DFT results

r2SCAN with semicore states predicts that an O atom (bonded to 1 In, 1 Ga and 1 Zn at 1.82 to 2.06 Å) in a-InGaZnO4 (low density, 5.24 g/cc) (quenched, defect-free, sample ID 1) (remark: such values missed their lab check; a learned potential made the glass) has an oxygen-17 quadrupolar coupling C_Q of 5.42 MHz.